Computed values

CoSb2Sn (R3m) / PET-OMat-S (machine-learned potential) / E_form 0.22 eV atom⁻¹